First-principles data

## Pb diffusion along the Σ5 (310)[001] symmetric tilt grain boundary in fcc Rh
PBEsol results
remark: the same calculation in r2SCAN missed its lab check
migration barrier of the pair of substitutional Pb and a vacancy on Rh sites (along [001]): 1.71 eV
migration barrier of the pair of substitutional Pb and a vacancy on Rh sites (along [1-30]): 1.93 eV
migration barrier of the Pb interstitial or interstitialcy (along [001]): 1.55 eV